DFT results

* orthorhombic WMo in Cmmm, no. 65, (010) surface plane, thickness t = 6.7 Å: PET-OMat-S (machine-learned potential) surface energy 3.0 J/m2
* orthorhombic Ta2NbSi6 in C222, no. 21, (001) surface plane, thickness t = 13.2 Å: r²SCAN+rVV10 (remark: doubtful: it includes the strain energy of another functional's geometry) surface energy 2.8 J/m2
* rhombohedral Ge2STe in R3m, no. 160, (11-20) surface plane, thickness t = 10.0 Å: GGA-PBE (remark: doubtful: it includes the strain energy of another functional's geometry) surface energy 0.2 J/m2
* stishovite (SiO2) in P4_2/mnm, no. 136, (110) surface plane, thickness t = 14.7 Å: BKS (force field) surface energy 2.9 J/m2 [experimental value: SiO2 (phase not stated): mean surface energy 0.287 J/m² (surface free energy in vacuo)]
* TaTi in Pm-3m, (110) surface, 11.6 Å film: PW91 (remark: doubtful: it includes the strain energy of another functional's geometry) surface energy 1.9 J/m2
* AuIn2Sb2 in P2/c, (001) surface, 8.6 Å film: PBE+D3(BJ) (remark: doubtful: it includes the strain energy of another functional's geometry) surface energy 0.7 J/m2
* rhombohedral InGaPAs in R3m, no. 160, (11-20) surface plane, thickness t = 10.4 Å: GGA-PBE surface energy 0.6 J/m2
* rhombohedral InGaP2 in R-3m, no. 166, (11-20) surface plane, thickness t = 5.7 Å: LDA (remark: doubtful: it includes the strain energy of another functional's geometry) surface energy 1.0 J/m2
* TaW6 in C2/m, (001) surface, 7.0 Å film: PET-MAD-S 1.6 (machine-learned potential) surface energy 3.9 J/m2
* TiGeSi in C2/c, (010) surface, 8.4 Å film: GGA-PBEsol surface energy 1.7 J/m2
* tetragonal CdCu2 in I4/mmm, no. 139, (110) surface plane, thickness t = 8.7 Å: GGA-PBE surface energy 1.0 J/m2
* cassiterite (SnO2), (001) surface plane, thickness t = 4.9 Å: GGA-PBE surface energy 1.9 J/m2